DFT results

| Crystal | System | Method | Remark | Result |
|---|---|---|---|---|
| amorphous Al2O3 with 7.2 OH/nm² | reaction WF6 → WF5* + F* at a full inhibitor layer of (dimethylamino)trimethylsilane (bound by SiMe3(NMe2) + H* → SiC3H9* + C2H7N; 2.7 per nm²), 10 Pa gas pressure, 1.11 nm² cell | transition-state theory on r²SCAN+rVV10 | not checked against measurements; one patch of a glass that a learned potential made; the slab has a lower form; with estimated vibrations | log10 of the frequency factor for reaction of the adsorbed molecule in s⁻¹ at 400 °C 10.7; log k (base 10, k in s⁻¹) for the surface reaction from the adsorbed state at 400 °C 1.5 |
| Cu (100), bare | tetrakis(dimethylamido)hafnium adsorbed on a full inhibitor layer of aniline (bound by aniline → C6H6N* + ½ H2; 3.9 per nm²), less one molecule per cell,, 1.01 nm² supercell | transition-state theory on rev-vdW-DF2//r²SCAN+rVV10 | not checked against measurements; with estimated vibrations | Arrhenius desorption activation energy of the intact molecule at 250 °C 0.82 eV; decadic logarithm of the molecular desorption rate constant in s⁻¹ at 150 °C 9.3; decadic logarithm of the molecular desorption rate constant in s⁻¹ at 250 °C 11.2; decadic logarithm of the molecular desorption rate constant in s⁻¹ at 350 °C 12.5 |